Calculated properties

r2SCAN+rVV10 predicts that SiH4 adsorbed on fluorinated anatase TiO2(001), with 4.7 terminal F per nm² (coverage 0.78 per nm², intact) (remark: not checked against measurements; the real surface's reconstruction is left out) has an adsorption energy (negative if bound) of -0.24 eV.

rev-vdW-DF2//r2SCAN+rVV10 predicts that SF$_6$ adsorbed on the clean α-Al$_2$O$_3$(0001) surface (coverage 0.73 per nm², intact) (remark: not checked against measurements) has an adsorption energy (negative if bound) of -0.33 eV.